formula, case, theory, remark, orientationally averaged ε∞
"P21/c HfO2 with 6.25% of the cations replaced by K, charge-balanced by O vacancies at 4.69% site concentration", "stress-free, one quasi-random Hf30K2O61 cell", HSE06, not checked against measurements, 4.12
tetragonal (P42/nmc) Hf0.5Zr0.5O2 with Ba on 3.12% of the cation sites and Ta on 6.25% of the cation sites, "stress-free, one quasi-random Zr15Hf14Ta2BaO64 cell", HSE06, "not checked against measurements; the tetragonal cell is distorted, and is tetragonal only on average", 4.53
cation-codoped polar orthorhombic Hf0.5Zr0.5O2 containing Ba (3.12% of cation sites) and W (3.12% of cation sites), "stress-free, one quasi-random Hf15Zr15BaWO64 cell", LDA, not checked against measurements, 5.41
tetragonal (P42/nmc) Hf0.5Zr0.5O2 with Zn on 6.25% of the cation sites and W on 6.25% of the cation sites, "stress-free, one quasi-random Hf14Zr14Zn2W2O64 cell", PBEsol, "not checked against measurements; the tetragonal cell is distorted, and is tetragonal only on average; the cell is held, and may deform if free", 5.37
monoclinic (P21/c) HfO2 with Tm on 6.25% of the cation sites and compensating vacancies on 1.56% of the O sites, "stress-free, one quasi-random Hf30Tm2O63 cell", r2SCAN, not checked against measurements, 4.49
monoclinic P21/c HfO2 co-doped with Ba (3.12%) and W (3.12%) on the cation sublattice, "stress-free, one quasi-random Hf30BaWO64 cell", LDA, not checked against measurements, 5.12
monoclinic P21/c Hf0.5Zr0.5O2 co-doped with Si (3.12%) and Ce (3.12%) on the cation sublattice, "stress-free, one quasi-random Hf15Zr15SiCeO64 cell", r2SCAN+rVV10, not checked against measurements, 4.72
cation-codoped polar orthorhombic Hf0.5Zr0.5O2 containing Sr (3.12% of cation sites) and W (3.12% of cation sites), "stress-free, one quasi-random Hf15Zr15SrWO64 cell", HSE06, not checked against measurements, 4.56
"tetragonal (P42/nmc) Hf0.5Zr0.5O2 with Sr on 3.12% of the cation sites, compensating vacancies on 1.56% of the O sites and uncompensated vacancies on 3.12% of the O sites", "stress-free, one quasi-random Zr16Hf15SrO61 cell", PBEsol, "not checked against measurements; the tetragonal cell is distorted, and is tetragonal only on average", 5.86
3.12 cat.% Ca-doped tetragonal HfO2 (P42/nmc) with 1.56% compensating plus 1.56% uncompensated vacancies on the O sites, "stress-free, one quasi-random Hf31CaO62 cell", HSE06, "not checked against measurements; the tetragonal cell is distorted, and is tetragonal only on average", 4.50
P21/c monoclinic HfO2 with cation-site La (3.12%) and anion-site H (1.56%), "stress-free, one quasi-random Hf31LaO63H cell", r2SCAN+rVV10, not checked against measurements, 4.59
Sr/Ta co-doped tetragonal HfO2 (P42/nmc) with 3.12% Sr and 6.25% Ta on the cation sites, "stress-free, one quasi-random Hf29Ta2SrO64 cell", r2SCAN+rVV10, "not checked against measurements; the tetragonal cell is distorted, and is tetragonal only on average", 4.80
Ca/Ta co-doped tetragonal HfO2 (P42/nmc) with 3.12% Ca and 6.25% Ta on the cation sites, "stress-free, one quasi-random Hf29Ta2CaO64 cell", HSE06, "not checked against measurements; the tetragonal cell is distorted, and is tetragonal only on average", 4.47
monoclinic (P21/c) ZrO2 with Tm on 6.25% of the cation sites and compensating vacancies on 1.56% of the O sites, "stress-free, one quasi-random Zr30Tm2O63 cell", r2SCAN+rVV10, not checked against measurements, 4.81
tetragonal (P42/nmc) Hf0.75Zr0.25O2:Ca with Ca at a cation-site fraction of 3.12% and compensating V_O at an O-site fraction of 1.56%, "stress-free, one quasi-random Hf23Zr8CaO63 cell", LDA, not checked against measurements, 5.25
tetragonal (P42/nmc) HfO2 with Sr on 6.25% of the cation sites and Nb on 12.5% of the cation sites, "stress-free, one quasi-random Hf26Nb4Sr2O64 cell", PBEsol, "not checked against measurements; the tetragonal cell is distorted, and is tetragonal only on average", 5.21
polar orthorhombic (Pca21) Hf0.25Zr0.75O2 with Mg on 6.25% of the cation sites and compensating vacancies on 3.12% of the O sites, "stress-free, one quasi-random Zr23Hf7Mg2O62 cell", r2SCAN+rVV10, not checked against measurements, 4.83
Ba/Mo co-doped tetragonal ZrO2 (P42/nmc) with 3.12% Ba and 3.12% Mo on the cation sites, "stress-free, one quasi-random Zr30BaMoO64 cell", LDA, not checked against measurements, 5.62
polar orthorhombic (Pca21) Hf0.5Zr0.5O2 with Y on 9.38% of the cation sites and V on 9.38% of the cation sites, "stress-free, one quasi-random Hf13Zr13Y3V3O64 cell", r2SCAN, not checked against measurements; the polar phase is strongly distorted, 4.99
monoclinic P21/c Hf0.5Zr0.5O2 co-doped with Zn (3.12%) and W (3.12%) on the cation sublattice, "stress-free, one quasi-random Hf15Zr15ZnWO64 cell", LDA, not checked against measurements, 5.24
monoclinic (P21/c) Hf0.5Zr0.5O2 with Tb on 18.8% of the cation sites and compensating vacancies on 4.69% of the O sites, "stress-free, one quasi-random Hf13Zr13Tb6O61 cell", r2SCAN, not checked against measurements, 4.51
tetragonal (P42/nmc) ZrO2 with Ca on 6.25% of the cation sites and Mo on 6.25% of the cation sites, "stress-free, one quasi-random Zr28Ca2Mo2O64 cell", LDA, not checked against measurements, 5.64
monoclinic (P21/c) Hf0.5Zr0.5O2 with Sr on 6.25% of the cation sites and Nb on 12.5% of the cation sites, "stress-free, one quasi-random Hf13Zr13Nb4Sr2O64 cell", r2SCAN+rVV10, not checked against measurements, 4.88
Ca/Nb co-doped tetragonal HfO2 (P42/nmc) with 6.25% Ca and 12.5% Nb on the cation sites, "stress-free, one quasi-random Hf26Nb4Ca2O64 cell", PBEsol, "not checked against measurements; the tetragonal cell is distorted, and is tetragonal only on average; the cell is held, and may deform if free", 5.23
polar orthorhombic (Pca21) Hf0.5Zr0.5O2 with Si on 6.25% of the cation sites and Ce on 6.25% of the cation sites, "stress-free, one quasi-random Hf14Zr14Si2Ce2O64 cell", LDA, not checked against measurements, 5.38
monoclinic P21/c HfO2 co-doped with Ba (6.25%) and W (6.25%) on the cation sublattice, "stress-free, one quasi-random Hf28Ba2W2O64 cell", r2SCAN, not checked against measurements, 4.60
tetragonal (P42/nmc) HfO2 with Mg on 6.25% of the cation sites and compensating vacancies on 3.12% of the O sites, "clamped to the polar phase's (001) plane at -2% biaxial strain, in its own lowest orientation, one quasi-random Hf30Mg2O62 cell", r2SCAN, "not checked against measurements; the tetragonal cell is distorted, and is tetragonal only on average", 4.60
monoclinic P21/c ZrO2 co-doped with Ca (6.25%) and Nb (12.5%) on the cation sublattice, "stress-free, one quasi-random Zr26Nb4Ca2O64 cell", PBEsol, not checked against measurements, 5.42
polar Pca2₁ phase of ZrO2 with 12.5 cat.% Ho and compensating vacancies on 3.12% of O sites, "stress-free, one quasi-random Zr28Ho4O62 cell", r2SCAN+rVV10, not checked against measurements; a more distorted form of the stress-free polar phase is lower, 4.87
P21/c monoclinic ZrO2 with cation-site Sc (6.25%) and anion-site H (3.12%), "stress-free, one quasi-random Zr30Sc2O62H2 cell", PBEsol, not checked against measurements, 5.28
monoclinic (P21/c) ZrO2 with C on 3.12% of the anion sites and compensating vacancies on 3.12% of the O sites, "stress-free, Zr32C2O60 cell", r2SCAN+rVV10, not checked against measurements, 5.12
"P21/c Hf0.25Zr0.75O2 with 12.5% of the cations replaced by Ga, charge-balanced by O vacancies at 3.12% site concentration", "stress-free, one quasi-random Zr21Hf7Ga4O62 cell", r2SCAN, not checked against measurements, 4.64